We ran LDA on the (11$\bar{2}$0) facet of rhombohedral Al$_4$C$_3$ (6.7 Å thick film) (remark: doubtful: it includes the strain energy of another functional's geometry) and found that its surface energy per unit area is 2.15 J/m2.
When the (11-20) surface of HfMoFe2Sb2 in R3m (6.3 Å film) is calculated with PET-OMat-S (machine-learned potential), the surface energy per unit area is 1.63 J/m2.
When the (11$\bar{2}$0) facet of CuPt-ordered GaAlAs$_2$ (6.1 Å thick film) is calculated with PET-OMAD-S (machine-learned potential), the surface energy per unit area is 0.74 J/m2.
When the (010) facet of PtNiGe$_2$ in P2$_1$/m, monoclinic (3.6 Å thick film) is calculated with GGA-PBE (remark: doubtful: it includes the strain energy of another functional's geometry), the surface energy per unit area is 0.86 J/m2.
We ran GGA-PBEsol on the (11$\bar{2}$0) facet of Ge$_3$C in P$\bar{6}$m2, hexagonal (9.0 Å thick film) and found that its surface energy per unit area is -0.03 J/m2.
When the (001) facet of KF in Fm$\bar{3}$m, cubic (10.6 Å thick film) is calculated with PBE+D3 (remark: doubtful: it includes the strain energy of another functional's geometry), the surface energy per unit area is 0.32 J/m2.
When the (110) surface of NiCuAl2 in P4/mmm (8.2 Å film) is calculated with GGA-PBEsol, the surface energy per unit area is 1.50 J/m2.
We ran PET-OMAD-S (machine-learned potential) on the (11-20) surface of GaAlNAs in R3m (5.3 Å film) and found that its surface energy per unit area is 0.52 J/m2.
We ran SevenNet-l3i5 (machine-learned potential) on the (11-20) surface of Tl2VCS in P-6m2 (3.5 Å film) and found that its surface energy per unit area is 0.65 J/m2.
We ran LDA on the (100) facet of beta-NaFeO2-type MgSiN$_2$ (13.3 Å thick film) (remark: doubtful: it includes the strain energy of another functional's geometry) and found that its surface energy per unit area is 2.13 J/m2.
We ran GGA-PBE on the (110) facet of chalcopyrite CuInSe$_2$ (4.2 Å thick film) and found that its surface energy per unit area is 0.26 J/m2.
We ran GGA-PBEsol on the (001) facet of W$_2$Re in Fmmm, orthorhombic (19.8 Å thick film) (remark: doubtful: it includes the strain energy of another functional's geometry) and found that its surface energy per unit area is 3.67 J/m2.
We ran GGA-PBEsol on the (010) facet of lautite (CuAsS) (5.6 Å thick film) and found that its surface energy per unit area is 0.49 J/m2.
We ran GGA-PBE on the (001) facet of TaNb$_2$C$_3$ in Immm, orthorhombic (4.8 Å thick film) and found that its surface energy per unit area is 3.14 J/m2.
We ran MACE-MPA-0 (machine-learned potential) on the (010) facet of AlTaO$_4$ in C2/c, monoclinic (5.0 Å thick film) (remark: doubtful) and found that its surface energy per unit area is 0.51 J/m2.
We ran PET-OMat-S (machine-learned potential) on the (010) surface of BaSeS in Cc (9.8 Å film) and found that its surface energy per unit area is 0.48 J/m2.